transition-state theory on rev-vdW-DF2//r2SCAN+rVV10 run on amorphous SiO2 with 4.1 OH per nm², (cyclopentadienyl)tris(dimethylamido)hafnium adsorbed on a full inhibitor layer of trimethoxy(phenyl)silane (bound by SiPh(OMe)3 + H* → SiC8H11O2* + CH4O; 2.1 per nm²), 1.45 nm² cell, gas at 10 Pa (remark: not checked against measurements; one patch of a glass that a learned potential made; the slab has a lower form; with estimated vibrations) finished: lg θeq for molecular adsorption at 250 °C, with no reactions considered = -9.6
transition-state theory on r2SCAN+rVV10 run on a-Si₃N₄ with 4.3 NH₂/nm² and 4.3 NH/nm², SiCl4 adsorbed, 1.16 nm² cell, gas at 10 Pa (remark: not checked against measurements; includes a surface proton's move; one patch of a glass that a learned potential made; the slab has a lower form) finished: lg θeq for molecular adsorption at 250 °C, with no reactions considered = -3.7